Calculated properties

Within PET-OMAD-S+D3(BJ) (machine-learned potential), NaSrIn3P4 (space group P-43m) (+1% biaxial strain in the (001) plane) is found to have an energy relative to the unstrained structure of 1.210 meV atom⁻¹ and an average in-plane stress (σ_xx + σ_yy)/2 (tensile > 0) of 0.717 GPa. Within PBE, LaYNb2O8 (space group C2) (+2.25% shear strain between [001] and [010]) is found to have an energy relative to the unstrained structure of 0.631 meV atom⁻¹ and a shearing stress (τ) of 0.668 GPa. Within CHGNet 0.3.0+D3(BJ) (machine-learned potential), TiSn2S2Se4 (space group P3m1) (+2% uniaxial strain along [11-20], other dimensions held) is found to have an energy relative to the unstrained structure of 1.782 meV atom⁻¹ and a uniaxial tensile stress (negative in compression) of 1.237 GPa. Within CHGNet 0.3.0 (machine-learned potential), WTiO4 (space group Cmmm) (+1% biaxial strain in the (010) plane) (remark: doubtful: it relaxed to a cell whose proportions differ from the given one's by over 8%) is found to have an energy relative to the unstrained structure of 2.033 meV atom⁻¹ and an average in-plane stress (σ_xx + σ_yy)/2 (tensile > 0) of 2.861 GPa.